First-principles data

Compound  Symmetry  Case  observed  Theory  Calculated band gap [eV]
HfSSeSn2Te4  -  2D sheet  -  r2SCAN  0.00
ordered In0.75Al0.25As  Cm  (010)-oriented surface, 4.2-Å-thick slab  -  HSE06@PBE  2.19
AlCuTe2  I-42d  -  band gap 2.06 eV  revPBE+D3(BJ)  1.10
IrO3Ti  R3c  -  -  revPBE  0.00
Pb7S6Se  C2/m  -  -  r2SCAN+rVV10  0.58
CN2Ti2Zr  I4/mmm  (110)-oriented surface, 4.4-Å-thick slab  -  PBEsol  0.00
ordered In0.25Ga0.25Al0.5Sb  Cm  (010)-oriented surface, 4.4-Å-thick slab  -  r2SCAN  1.45
Al2Ga2SbAs3  Cmm2  -  -  PBEsol  0.38